Within LAK, MnHg3 (P4/mmm) is found to have a density of states within about 0.4 eV of the Fermi energy of 0.399 states/eV per atom and a highest spin moment of any atom of 4.351 μB.
MoHfSi (Pnma) was studied in GGA-PBE, where its density of states within about 0.4 eV of the Fermi energy equals 0.436 states/eV per atom.
Within r2SCAN meta-GGA, Zr2Si4C5 (R-3m) is found to have a density of states within about 0.4 eV of the Fermi energy of 0.198 states/eV per atom.
Nb3CN2 (C2/m) was studied in GGA-PBEsol, where its density of states within about 0.4 eV of the Fermi energy equals 0.374 states/eV per atom.
ZrSi5C3Ge3 (P3m1) was studied in GGA-PBE, where its density of states within about 0.4 eV of the Fermi energy equals 0.255 states/eV per atom.
Hf3WGe3Si5 (P2) (on the lattice of Ti3WGe3Si5) was studied in r2SCAN meta-GGA, where its density of states within about 0.4 eV of the Fermi energy equals 0.224 states/eV per atom.
Nb3WS7Se (P3m1) (+0.5% equibiaxial strain in (0001)) was studied in PBE+D3(BJ) (remark: doubtful), where its density of states within about 0.4 eV of the Fermi energy equals 0.532 states/eV per atom.
Within r2SCAN meta-GGA, alpha-Ti3C2Si is found to have a density of states within about 0.4 eV of the Fermi energy of 0.297 states/eV per atom.
ZrAs2 (zirconium diarsenide) (Pnma) (+6.75% [100]/[010] shear strain) was studied in rSCAN, where its density of states within about 0.4 eV of the Fermi energy equals 0.185 states/eV per atom.
Within GGA-PBE, Ir3LaGeSi (P6/mmm) (-1.5% equibiaxial strain in (0001)) (remark: doubtful) is found to have a density of states within about 0.4 eV of the Fermi energy of 0.297 states/eV per atom.
Within optB88-vdW, Mo2WN3 (C2/m) (ordered C2/m structure with 50% unlike-atom pairs) is found to have a density of states within about 0.4 eV of the Fermi energy of 0.465 states/eV per atom.
Pb2TiZr (Pmma) was studied in GGA-PBE, where its density of states within about 0.4 eV of the Fermi energy equals 0.650 states/eV per atom.